First-principles data

Formula & Case & Theory & Remark & Fermi contact term for ³⁵Cl [MHz] & Anisotropic HFCC b for ³⁵Cl (A∥ = a$_{iso}$ + 2b) [MHz] \\
\hline
monoclinic zirconia & Cl–Sr complex (ClO–SrZr), charge -2, spin 1/2, on the O site with 3 Zr at a mean 2.09 Å, about C1 symmetry, nucleus: Cl with 2 Zr at 2.45 to 2.49 Å, 2 O at 2.60 to 2.68 Å and 1 Sr at 2.74 Å, part of the defect, 2.49 Å from the atom with the most spin & r²SCAN on HSE06 geometries & the isotropic part lacks core polarization; in a test radical the isotropic part was over 25% off the all-electron value & -1.09 & 0.35 \\